DFT results

Task: estimate the DFT-r2SCAN result for GaZnSm (No. 194).
Answer: lightness (L*) 71, CIE 1976 a* coordinate 3, b* 7 and metric chroma C*$_{ab}$ 7

Q: What does DFT-r2SCAN give for In$_2$PdEu (No. 63)?
A: The elastic constant C$_{11}$ is 108 GPa, the elastic constant C$_{12}$ is 47.9 GPa, the elastic constant C$_{13}$ is 61.7 GPa, the elastic constant C$_{22}$ is 81.7 GPa, the elastic constant C$_{23}$ is 40.4 GPa and the elastic constant C$_{33}$ is 90.7 GPa.

Task: estimate the r2SCAN+rVV10 result for C17H13CuN3O6 (C2).
Answer: valence band edge splitting ΔE$_v$ between spin channels 0.08 eV and opposite-spin conduction band edge above the CBM 0.93 eV

Task: estimate the DFT-r2SCAN result for AlGaIr$_2$Co$_2$Hf$_2$ (No. 115) (remark: metallic, and in good metals electrons carry most of the heat).
Answer: B/G ratio 2.33, v$_l$ 4.81 km s⁻¹, shear-wave speed c$_s$ 2.51 km s⁻¹, Debye velocity 2.81 km s⁻¹, Debye temperature θ$_D$ 341 K and minimum lattice thermal conductivity 0.91 W/(m K)

Q: What does DFT-r2SCAN give for SnV$_6$Sb (No. 38)?
A: The net spin moment with SOC is 0.25 μB per formula unit.

Task: estimate the DFT-r2SCAN result for PtGeSe (P213).
Answer: ⟨q$_{Bader}$⟩(Pt) -0.43 e, ⟨q$_{Bader}$⟩(Ge) 0.77 e and ⟨q$_{Bader}$⟩(Se) -0.34 e

Q: What does DFT-r2SCAN give for Y2Zn2Ga (Cmmm)?
A: The electron occupation of the 4p subshell per gallium atom is 2.6 and the centre of gravity of the occupied Ga 4p states with respect to the Fermi energy is -1.94 eV.

Q: What does r2SCAN+rVV10 give for Tl2Ag2PaSe4 (C2/m)?
A: The thallium electric field gradient (V$_{zz}$) is 3.49 ×10²¹ V/m², the Tl-site field-gradient asymmetry parameter is 0.73, the silver electric field gradient (V$_{zz}$) is -1.59 ×10²¹ V/m² and the Ag-site field-gradient asymmetry parameter is 0.79.